Simulation summary

- Ir3Pt [No. 139], (100) surface plane, 7.7 Å thick: MS0 (remark: doubtful: it includes the strain energy of another functional's geometry) surface energy per unit area 3.09 J/m²
- CsO3 [No. 14], (001) surface plane, 7.7 Å thick: SOGGA (remark: doubtful: it includes the strain energy of another functional's geometry) surface energy per unit area 0.08 J/m²
- SrPb2F6 [No. 71], (110) surface plane, 10.1 Å thick: HSE06 surface energy per unit area 0.26 J/m²
- TaW [Fd-3m], (311) surface, 3.9 Å film: HISS (remark: doubtful: it includes the strain energy of another functional's geometry) surface energy per unit area 3.68 J/m²
- BaZnOS [No. 156], (11-20) surface plane, 6.0 Å thick: HSE06 surface energy per unit area 0.48 J/m²
- CaCdPb [P-62m], (10-10) surface, 6.7 Å film: LDA (remark: doubtful: it includes the strain energy of another functional's geometry) surface energy per unit area 1.04 J/m²
- Y3Cu2 [Cmmm], (100) surface, 6.6 Å film: optB88-vdW (remark: doubtful: it includes the strain energy of another functional's geometry) surface energy per unit area 1.38 J/m²
- VSi2O6 [No. 15], (001) surface plane, 5.0 Å thick: HSE06 (remark: doubtful: it includes the strain energy of another functional's geometry) surface energy per unit area 1.52 J/m²